Computed values

- Li2TaO3 (Immm), (101) surface, ending in TaO over Li and, on the other side, ending in LiO over O: r²SCAN surface energy averaged over both terminations 0.99 J m-2, isotropic part of the mean tensile surface stress 0.4 N/m
- Y₃BiO₃ (C2/m): r2SCAN with HSE06 band edges p-type pinning level above the valence band edge -1.34 eV, depth of the n-type pinning level below EC 0.22 eV
- FeSbSe (P2₁/c), iodine at the selenium position, at the chemical potential limit most favorable to the defect: r2SCAN with HSE06 band edges formation energy at the VBM for charge state +1 1.30 eV, formation energy at the VBM for charge state 0 2.05 eV, formation energy at the VBM for charge state -1 3.24 eV
- (101̄1) Y₃InO₆ surface (R3̄), terminated by half a layer of In, with YO beneath, from the bulk band edges: r²SCAN valence band maximum below the vacuum level 5.89 eV
- (Y₀.₂₅In₀.₇₅)₂O₃ (Ia3̄), random mixed crystal: HSE06 calculated energy gap 3.24 eV
- vanadium monotelluride (P4/nmm): r2SCAN+rVV10 V–Te nearest-neighbor distance 2.69 angstrom
- BaMo2(P2O7)2 (C2/c), (010) surface, ending in 2 O (out of 6 O) over half a plane of Ba, 2 P, 4 O (out of 6 O) and 2 O: r2SCAN+U sphere-integrated magnetisation of the outermost molybdenum atoms 1.72 Bohr magnetons
- marcasite iron ditelluride, bromine at the tellurium position: r2SCAN with HSE06 band edges (0/+) level relative to the valence band maximum 0.33 eV, (0/+) level's depth below the conduction band minimum 0.76 eV, (-/0) level relative to the valence band maximum 0.78 eV, (-/0) level's depth below the conduction band minimum 0.31 eV
- bismuth tellurium iodide (P2₁/m), bismuth-site vacancy: HSE06 (-/+) level relative to the valence band maximum 0.77 eV, (-/+) level's depth below the conduction band minimum 0.95 eV, (3-/-) level relative to the valence band maximum 1.19 eV, (3-/-) level's depth below the conduction band minimum 0.54 eV
- BaLaAuSeS₂ (Cmcm), magnesium at the lanthanum position, at the chemical potential limit most favorable to the defect: r2SCAN+rVV10 with HSE06 band edges formation energy at the VBM for charge state +1 1.33 eV, formation energy at the VBM for charge state 0 1.59 eV, formation energy at the VBM for charge state -1 1.87 eV
- Ba₃W₂O₉ (R3̄c), tantalum at the tungsten position: r2SCAN with HSE06 band edges (remark: further charges may be stable) unpaired-spin count for q = 0 1, unpaired-spin count for q = -1 0.00
- baddeleyite (zirconium(IV) oxide), defect pair of a fluorine interstitial and a fluorine interstitial: HSE06 (remark: the host may rearrange around F_i–F_i(0)) (2-/0) level relative to the valence band maximum 2.21 eV, (2-/0) level's depth below the conduction band minimum 3.00 eV
- (112̄0) ordered CdTe₀.₂₅Se₀.₇₅ surface (R3m), Cd₄TeSe₃-terminated, with Cd₄TeSe₃ beneath: r2SCAN+rVV10 surface energy γ 0.41 J m-2
- anatase (titanium(IV) oxide), defect pair of magnesium at the titanium position and niobium at the titanium position: HSE06 metastable (-/0) level relative to the valence band maximum 0.89 eV, metastable (-/0) level's depth below the conduction band minimum 2.76 eV
- Au₂O(SeO₃)₂ (Pba2), chlorine at the oxygen position, site 2a: 0 0 0.69: r2SCAN+rVV10 with HSE06 band edges unpaired-spin count for q = +1 0.00, unpaired-spin count for q = 0 1, unpaired-spin count for q = -1 2
- double perovskite Sr₂InTaO₆, strontium-on-indium antisite defect: r2SCAN with HSE06 band edges (remark: further charges may be stable) (-/0) level relative to the valence band maximum 1.13 eV, (-/0) level's depth below the conduction band minimum 4.72 eV